Calculated properties

Calculations on Pd5SnSe (space group P4/mmm, tetragonal) with r2SCAN meta-GGA yield a mean density of states in a window of roughly ±0.4 eV centred on E_F of 0.543 states/eV per atom. Calculations on the C_i (q = 0) defect in Ti4TaC4 (space group I4/m, tetragonal) (36-atom host supercell, chemical potentials taken from the elemental phases) with HSE06 hybrid DFT (remark: doubtful: it includes the strain energy of another functional's geometry) yield a formation energy of -2.53 eV. With r2SCAN+rVV10, we obtain for RhNi3Se8 (space group P-3m1, trigonal) an elastic constant C33 of 54.78 GPa, an elastic constant C44 of 13.71 GPa and a Poisson's ratio (Hill) of 0.298. With r2SCAN meta-GGA, we obtain for the V_Cr (q = 0) defect in CrTiHfN3 (space group P3m1, trigonal) (24-atom simulation cell) (remark: not the ground state) a mean density of states in a window of roughly ±0.4 eV centred on E_F of 0.299 states/eV per atom, a spin polarization near E_F of -9.86 %, a net magnetic moment of the simulation cell (spin only) of 6.064 μ_B and a largest single-site spin moment (m_max) of 2.307 μ_B. Calculations on In substituting for Sn (site 1 of 2) in Ba4Sn3O10 (space group I4/mmm) (1 in 6) with DFT (PBEsol) yield a net magnetic moment of the simulation cell (spin only) of 0.999 μ_B and a largest single-site spin moment (m_max) of 0.101 μ_B. With r2SCAN meta-GGA, we obtain for the (100) surface of LaHfNbN3 (space group P21/m) (16.7 Å film) a surface energy of 2.23 J/m^2. With PET-OMat-S (machine-learned potential), we obtain for the Ga_i (q = 0) defect in Ga3Al3P4Sb2 (space group Cm, monoclinic) (36-atom host supercell, chemical potentials taken from the elemental phases) a formation energy of 2.25 eV. Calculations on the Cd2ZnS3 (10-10) surface (space group P63mc, hexagonal) (3.5 Å thick layer) with HSE12 yield an EA of 3.05 eV. With DFT (PBEsol), we obtain for the V_Co (q = 0) defect in Hf3Co (space group Cmcm, orthorhombic) (24-atom simulation cell) a mean density of states in a window of roughly ±0.4 eV centred on E_F of 1.191 states/eV per atom. With r2SCAN meta-GGA, we obtain for the Al_Si defect in Hf2ZrSiC4 (space group P3m1, trigonal) (1 out of 4) an energy of substitution of 0.29 eV. Calculations on the Sc4TiIr5 (110) surface (space group P4/mmm, tetragonal) (6.5 Å thick layer) with r2SCAN meta-GGA yield a WF of 4.30 eV. With r2SCAN+rVV10, we obtain for the (100) surface of Mg2Rh2Al (space group P4/mbm) (9.4 Å film) (remark: doubtful: it includes the strain energy of another functional's geometry) a surface energy of 2.11 J/m^2. With MACE-MPA-0 (machine-learned potential), we obtain for CoPdNi (space group P3m1) a bulk modulus B of 182 GPa. Calculations on the V_S (q = 0) defect (site 1 of 8) in Cd3HgS4 (space group P1, triclinic) (32-atom simulation cell) with DFT-LDA yield a theoretical largest eigenvalue gap in the neighborhood of the Fermi level of 1.224 eV and a theoretical gap between the highest occupied and lowest unoccupied levels of 1.224 eV. With MACE-MPA-0+D3(BJ) (machine-learned potential), we obtain for In2HfO5 (space group Cmcm, orthorhombic) an E_form of -2.47 eV atom⁻¹. Calculations on the V_Ga (q = 0) defect (site 3 of 3) in MgLa2Au3Ga4 (space group P-4m2, tetragonal) (30-atom host supercell, chemical potentials taken from the elemental phases) with PET-MAD-S 1.6 (machine-learned potential) yield a formation energy of 1.33 eV. With r2SCAN+D3(BJ)-ATM, we obtain for the Ag3Cu (100) surface (space group P4/nmm, tetragonal) (4.3 Å thick layer) (remark: doubtful) a WF of 4.22 eV. With DFT-LDA, we obtain for the Ba2PtNi (11-20) surface (space group R3m, rhombohedral) (8.6 Å thick layer) (remark: doubtful: the smearing may have much effect on the result) a largest single-site spin moment (m_max) of 0.001 μ_B. Calculations on the TiCuAl (11-20) surface (space group P-6m2, hexagonal) (8.4 Å thick layer) with r2SCAN+rVV10 yield a surface energy of 2.21 J/m^2. Calculations on CoPt3Cu3 (space group R3m) with MACE-MPA-0 (machine-learned potential) yield an E_form of 0.04 eV atom⁻¹. With DFT (PBEsol), we obtain for the CeRuAsO (100) surface (space group P4/nmm, tetragonal) (6.1 Å thick layer) a surface energy of 1.64 J/m^2. With rVV10, we obtain for the Nb_As defect (3-fold site) in As2Se3 (space group C2/m, monoclinic) (1 out of 12) (remark: doubtful: the moment doesn't fit the electron count, so bands are partly filled on this k-mesh) a net magnetic moment of the simulation cell (spin only) of 0.500 μ_B and a largest single-site spin moment (m_max) of 0.361 μ_B. Calculations on Al substituting for In in In2GaAsSb2 (space group I-4m2) (1 in 10) with r2SCAN meta-GGA yield an energy of substitution of -0.20 eV. With SOGGA, we obtain for the Pb_Si defect (site 5 of 5) in Sn3Si5C6Ge2 (space group P1, triclinic) (1 out of 10) (remark: doubtful: the cells may differ in a second way, such as a distortion that only some of them made, so their differences needn't come from the stated change) a mean density of states in a window of roughly ±0.4 eV centred on E_F of 0.119 states/eV per atom. With DFT (PBEsol), we obtain for the Y2TeSe (11-20) surface (space group P63/mmc, hexagonal) (6.1 Å thick layer) a WF of 2.97 eV. Calculations on Fe6Sn (space group C2/m, monoclinic) with PBEsol+DMFT yield a largest lasting magnetic moment of any d shell in the paramagnetic regime of 2.320 μ_B and a largest instantaneous d-shell moment m_inst of 2.616 μ_B. With mBEEF, we obtain for the (100) surface of FrCdP (space group P4/nmm) (20.2 Å film) an EA of 2.47 eV. With HSE06 hybrid DFT, we obtain for Ni4In6BiSb (space group Amm2, orthorhombic) (remark: doubtful: it includes the strain energy of another functional's geometry) an E_form of -0.15 eV atom⁻¹. With r2SCAN meta-GGA, we obtain for the Pt2In3 (10-10) surface (space group P-3m1, trigonal) (3.9 Å thick layer) a WF of 4.39 eV. With DFT (PBEsol), we obtain for the Ti_Nb defect in Nb2MoNi (space group P4/mmm, tetragonal) (1 out of 16) (remark: doubtful: the result may have an error that comes from the set-up or the analysis) an energy of substitution of -0.57 eV. Calculations on S substituting for O in Ca3SiO (space group Imma) (1 in 6) with HSE06 hybrid DFT (remark: doubtful: it includes the strain energy of another functional's geometry) yield an energy of substitution of 3.28 eV. Calculations on SrThBr6 (space group Pmma, orthorhombic) with r2SCAN+D3(BJ) yield an effective mass of electrons of 5.57 mₑ.